Formula, Case, Theory, Remark, "Core-level Ga 2p3/2 binding energy (from the Fermi level, calibrated to one measured line) [eV]"
Pt(111) (clean surface), "Ga atom (in CH3Ga; bonded to C, and to 3 Pt of the surface) of reacted GaMe3 (split into CH3Ga (on Pt) and 2 × CH3 (on Pt)), coverage 0.94 per nm²", PBEsol ΔSCF on r2SCAN+rVV10 geometries, "its lab check passed, but had no case like this; its calibration, in a metal, may not carry over; other products may be lower", 1116.24